With HSE06 on r²SCAN geometries, we obtain for a Zn atom (bonded to 4 O at 1.93 to 2.12 Å) in amorphous In-Zn oxide (In:Zn = 1:5) (defect-free, quenched sample 4) (remark: such values missed their lab check; a learned potential made the glass) a quadrupole coupling C_Q of ⁶⁷Zn of 21.9 MHz.
Calculations on a Zn atom (bonded to 3 O; to 4 O without the defect; 2.84 Å from the defect) at interstitial H (charge -1; as a hydroxyl; nearest metals Zn at 2.5 Å, Zn at 2.6 Å, Ga at 2.7 Å, Zn at 2.7 Å and Ga at 2.7 Å) in a-GaZnO (Ga:Zn = 1:2) with HSE06 on r²SCAN geometries (remark: such values missed their lab check; a learned potential made the glass; metals trap two of the electrons, and in HSE06 such forms are almost never as stable as charge +1; includes a lasting rearrangement of the glass) yield a quadrupole coupling C_Q of ⁶⁷Zn of 49.2 MHz.
Calculations on a Zn atom (bonded to 4 O; 3.97 Å from the defect) (the lower in coupling of 2 such) at an O vacancy (charge 0; the missing O was bonded to 1 Ga and 3 Zn; nearest metals Zn at 1.4 Å, Zn at 1.8 Å, Zn at 1.9 Å, Ga at 3.0 Å and Zn at 3.4 Å) in a-GaZnO (Ga:Zn = 1:5) with r2SCAN (remark: such values missed their lab check; a learned potential made the glass; includes a lasting rearrangement of the glass) yield a quadrupole coupling C_Q of ⁶⁷Zn of -19.6 MHz and a field-gradient asymmetry η of 0.78.
Calculations on a Zn atom (bonded to 4 O; 3.65 Å from the defect) at interstitial H (charge -1; as H on metal; nearest metals Zn at 1.7 Å, Ga at 1.7 Å, Ga at 2.8 Å, Ga at 3.0 Å and Ga at 3.4 Å) in amorphous Ga-Zn oxide (Ga:Zn = 2:1) with LAK on r²SCAN geometries (remark: such values missed their lab check; a learned potential made the glass; usually not the lowest form at this charge) yield a quadrupole coupling C_Q of ⁶⁷Zn of 22.5 MHz.
With r2SCAN, we obtain for a Zn atom (bonded to 4 O; 3.51 Å from the defect) at interstitial H (charge -1; as H on metal; nearest metals Zn at 1.7 Å, Zn at 1.9 Å, In at 2.3 Å, Zn at 2.5 Å and Zn at 3.1 Å) in amorphous 5:1:6 indium-gallium-zinc oxide (remark: such values missed their lab check; a learned potential made the glass; usually not the lowest form at this charge; includes a lasting rearrangement of the glass) a quadrupole coupling C_Q of ⁶⁷Zn of 20.7 MHz and a field-gradient asymmetry η of 0.48.
Calculations on a Zn atom (bonded to 4 O at 1.97 to 1.98 Å) in a-GaZnO (Ga:Zn = 1:1) (melt-quench model no. 5, without defects) with r2SCAN (remark: such values missed their lab check; a learned potential made the glass) yield a quadrupole coupling C_Q of ⁶⁷Zn of 6.6 MHz and a field-gradient asymmetry η of 0.55.
Calculations on a Zn atom (bonded to 4 O; 3.38 Å from the defect) at an O vacancy holding one H (charge -1; as H on metal; the missing O was bonded to 2 In and 1 Zn; nearest metals Zn at 1.9 Å, In at 2.1 Å, In at 2.2 Å, Zn at 2.6 Å and Zn at 2.9 Å) in a-InZnO (In:Zn = 1:3) with r2SCAN (remark: such values missed their lab check; a learned potential made the glass; it may ionize in a larger cell; metals trap two of the electrons, and in HSE06 such forms are almost never as stable as charge +1) yield a quadrupole coupling C_Q of ⁶⁷Zn of 48.4 MHz and a field-gradient asymmetry η of 0.14.
With r2SCAN, we obtain for a Zn atom (bonded to 5 O at 1.92 to 2.22 Å) in a-GaZnO (Ga:Zn = 5:1) (melt-quench model no. 3, without defects) (remark: such values missed their lab check; a learned potential made the glass) a quadrupole coupling C_Q of ⁶⁷Zn of -19.7 MHz and a field-gradient asymmetry η of 0.44.
With HSE06 on r²SCAN geometries, we obtain for a Zn atom (bonded to 4 O at 1.92 to 2.02 Å) in a-InZnO (In:Zn = 1:2) (melt-quench model no. 7, without defects) (remark: such values missed their lab check; a learned potential made the glass) a quadrupole coupling C_Q of ⁶⁷Zn of -14.7 MHz.
Calculations on a Zn atom (bonded to 4 O at 1.92 to 2.05 Å) in amorphous 1:3:6 indium-gallium-zinc oxide (melt-quench model no. 5, without defects) with HSE06 on r²SCAN geometries (remark: such values missed their lab check; a learned potential made the glass) yield a quadrupole coupling C_Q of ⁶⁷Zn of 28.3 MHz.
Calculations on a Zn atom (bonded to 3 O; to 4 O without the defect; 3.10 Å from the defect) at an O vacancy holding one H (charge -1; as H on metal; the missing O was bonded to 3 In; nearest metals In at 2.1 Å, In at 2.2 Å, In at 2.3 Å, Zn at 3.1 Å and Zn at 3.2 Å) in a-InZnO (In:Zn = 1:1) with LAK on r²SCAN geometries (remark: such values missed their lab check; a learned potential made the glass; it may ionize in a larger cell; metals trap two of the electrons, and in HSE06 such forms are almost never as stable as charge +1) yield a quadrupole coupling C_Q of ⁶⁷Zn of 12.5 MHz.
Calculations on a Zn atom (bonded to 4 O at 1.91 to 2.02 Å) (the highest in coupling of 3 such) in amorphous 2:1:2 indium-gallium-zinc oxide (melt-quench model no. 6, without defects) with r2SCAN (remark: such values missed their lab check; a learned potential made the glass) yield a quadrupole coupling C_Q of ⁶⁷Zn of 17.7 MHz and a field-gradient asymmetry η of 0.54.
With HSE06 on r²SCAN geometries, we obtain for a Zn atom (bonded to 5 O; 3.77 Å from the defect) at interstitial H (charge -1; as H on metal; nearest metals Zn at 1.6 Å, Zn at 1.9 Å, Ga at 2.5 Å, Zn at 2.6 Å and Ga at 3.0 Å) in amorphous 1:1:2 indium-gallium-zinc oxide (remark: such values missed their lab check; a learned potential made the glass; usually not the lowest form at this charge; the sign means little, as η is near 1) a quadrupole coupling C_Q of ⁶⁷Zn of -12.7 MHz.
With HSE06 on r²SCAN geometries, we obtain for a Zn atom (bonded to 4 O; 3.44 Å from the defect) at an O vacancy with one H 2.2 Å away (charge -1; as H on metal; the missing O was bonded to 2 Ga and 1 Zn; the metals nearest to the vacant site are Ga at 1.6 Å, Ga at 1.6 Å, Zn at 2.1 Å, Ga at 3.2 Å and Zn at 3.4 Å) in a-InGaZnO4 cooled at a rate of 3 × 10¹² K/s (remark: such values missed their lab check; a learned potential made the glass; metals trap two of the electrons, and in HSE06 such forms are almost never as stable as charge +1) a quadrupole coupling C_Q of ⁶⁷Zn of -19.1 MHz.
Calculations on a Zn atom (neighbours O at 1.88, 2.01 and 2.02 Å; H at 1.63 Å; nearest metal Zn at 2.72 Å; 1.63 Å from the defect) at an O vacancy with one H 3.4 Å away (charge -1; as H on metal; the missing O was bonded to 1 Ga and 2 Zn; the metals nearest to the vacant site are Zn at 1.6 Å, Zn at 1.7 Å, Zn at 2.1 Å, Zn at 2.2 Å and Zn at 3.3 Å) in amorphous In-Ga-Zn oxide (In:Ga:Zn = 1:1:4) with r2SCAN (remark: such values missed their lab check; a learned potential made the glass; it may ionize in a larger cell; metals trap two of the electrons, and in HSE06 such forms are almost never as stable as charge +1; includes a lasting rearrangement of the glass) yield a quadrupole coupling C_Q of ⁶⁷Zn of 17.8 MHz and a field-gradient asymmetry η of 0.83.
Calculations on a Zn atom (bonded to 3 O; to 4 O without the defect; 1.89 Å from the defect) at an O vacancy (charge 0; the missing O was bonded to 3 In and 1 Zn; nearest metals Zn at 1.9 Å, In at 1.9 Å, In at 2.1 Å, In at 2.3 Å and Ga at 3.3 Å) in amorphous 2:1:3 indium-gallium-zinc oxide with LAK on r²SCAN geometries (remark: such values missed their lab check; a learned potential made the glass) yield a quadrupole coupling C_Q of ⁶⁷Zn of 19.7 MHz.